[r2SCAN on r2SCAN+rVV10 geometries] amorphous SiO2 with a surface OH density of 4.1 nm⁻², surface O atom (bonded to Si, and to Zr of the adsorbate; 0.5 Å below the adsorbate-free surface's top heavy atom; one of 3 alike) beside the adsorbed product of the step O-H* + (O)2ZrCl2* → (O)3ZrCl* + HCl (earlier: ZrCl4 binds at O-H and loses Cl as HCl, then the grafted group loses Cl as HCl to another O-H), adsorbate coverage of 0.69 per nm² (remark: one small patch, and a learned potential made the glass; the surface is metastable, as it has a lower form; the product may have lower forms): Bader charge of O (ground state) = -1.46 e, Bader charge of O (with the core hole, counting its charge) = -0.83 e